DFT results

At the r2SCAN level, CuGeSiP3 [Cm] shows a states at the Fermi level of 0.039 per eV per atom. According to r2SCAN+rVV10 shifted to the HSE06 gap, (NH4)2TcCl6 [#225] has an onset of direct absorption at 10 per μm of 3.50 eV, a direct absorption at 589 nm of 0.00 per μm and an efficiency of an ideal solar cell 0.5 μm thick by direct absorption of 1.1 %. At the r2SCAN+rVV10 level, In2(BF4)F [#8] shows an elastic constant (C44) of 10.5 GPa, an elastic constant (C55) of 8.4 GPa, an elastic constant (C66) of 9.7 GPa, an elastic constant (C15) of 0.3 GPa, an elastic constant (C25) of -1.2 GPa and an elastic constant (C35) of 6.7 GPa. At the r2SCAN level, LaMgPd4Al2 [#166] shows a bulk modulus of 107 GPa. At the r2SCAN level, IrSiS [#4] shows a hole mass (along b) of 0.44 m_e, a hole mass (at 6° from c) of 0.54 m_e and a hole mass (at 6° from the normal to the bc plane) of 1.3 m_e. At the r2SCAN level, HfZrFeRh [F-43m] shows a volume of 16.9 Å³ per atom. At the r2SCAN level, Pb3Zn3WO6(PO4)2 [P321] shows a field gradient Vzz (Pb) of -28.3 ×10²¹ V/m², a field gradient's asymmetry (Pb) of 0.59, a field gradient Vzz (Zn) of -5.03 ×10²¹ V/m², a field gradient's asymmetry (Zn) of 0.66, a quadrupole coupling size (Zn) of 14.8 MHz and a highest NQR line (Zn) of 4.15 MHz. According to r2SCAN, MnPdAu [#8] has a resistivity times mean free path along worst axis of 30.7 ×10⁻¹⁶ Ω m². According to r2SCAN, SrZnAl [C2/m] has a resistivity times mean free path along worst axis of 29.5 ×10⁻¹⁶ Ω m². According to r2SCAN, Ba2CeCu2S5 [C2/m] has an electron density of states mass of 22 m_e, an effective density of conduction states at 300 K of 2.5e+21 per cm³, a distance to the next conduction band of 0.00 eV, a hole mass of 1.6 m_e, a hole density of states mass of 2.6 m_e and an effective density of valence states at 300 K of 1e+20 per cm³. At the r2SCAN+rVV10 level, CaPtH2F8 [C2/m] shows a mean electron effective mass of 8.70 electron masses. At the r2SCAN level, EuAl3CmO7 [#35] shows a nearest neighbours (Al–O) of 1.73 Å, a nearest neighbours (Cm–O) of 2.34 Å and a nearest neighbours (Eu–O) of 2.53 Å. At the r2SCAN+rVV10 level, TiNbSe4 [#10] shows an elastic constant (C44) of 6.1 GPa, an elastic constant (C55) of 5.6 GPa, an elastic constant (C66) of 47.9 GPa, an elastic constant (C15) of 0.5 GPa, an elastic constant (C25) of -0.7 GPa and an elastic constant (C35) of 0.3 GPa. At the r2SCAN+U+rVV10 level, BiMnCl6 [C2] shows an electron mass (along [101]) of 2.4 m_e, an electron mass (along b) of 4.2 m_e and an electron mass (at 3° from [10−1]) of 5.6 m_e. At the HSE06 level, Rb2Ga2As2O7 [#164] shows a theoretical band gap of 5.54 eV. According to r2SCAN+rVV10, La5Y3As8 [#166] has a field gradient Vzz (Y) of 0.28 ×10²¹ V/m² and a field gradient's asymmetry (Y) of 0.10.